r2SCAN gives Hf5O3Zr (R3, No. 146) an electronic density of states near the Fermi level (within about 0.2 eV) of 0.222 states/eV per atom, a G_Hill of 109.4 GPa, an E_Hill of 274.2 GPa, a C11 of 332.4 GPa, a C12 of 105.2 GPa and a C13 of 119.2 GPa.
PBEsol predicts that GeHfO7Sr3 (I4mm, No. 107) has a cell volume per atom of 13.4 Å³ per atom.
mBEEF gives AsCaO8PSr2 (R3m, No. 160) a median optical transition energy of 11.71 eV.
LDA gives GaMnNiPd (I-4m2, No. 119) a net magnetic moment μ of 0.98 μ_B/atom.